- GaTeSe2 (P1): r²SCAN+rVV10 energy separation between the two highest valence bands 1.03 eV
- MgSbAsO6 (P-31c): r2SCAN energy separation between the two highest valence bands 0.00 eV
- SrLaCuSe3 (Pnma): r²SCAN+rVV10 energy separation between the two highest valence bands 0.02 eV
- Tl4Dy3ErS8 (R-3m): r²SCAN+rVV10 energy separation between the two highest valence bands 0.81 eV
- Sr2SmBiO6 (P2_1/c): r2SCAN energy separation between the two highest valence bands 0.00 eV
- Na4BaBi2 (R-3m): r²SCAN+rVV10 energy separation between the two highest valence bands 0.00 eV
- K2Sn2Se5 (C2/c): r²SCAN+rVV10 energy separation between the two highest valence bands 0.06 eV
- Bi(IO3)3 (P2_1/c): r2SCAN energy separation between the two highest valence bands 0.00 eV
- ZnSiP (C2/m): r2SCAN energy separation between the two highest valence bands 0.14 eV
- Sr3SeO6 (P2_1/c): r2SCAN energy separation between the two highest valence bands 0.00 eV
- Ag3PTe4 (Pmn2_1): r²SCAN+rVV10 energy separation between the two highest valence bands 0.14 eV
- CuCo4GaSe8 (F-43m): r2SCAN energy separation between the two highest valence bands 0.00 eV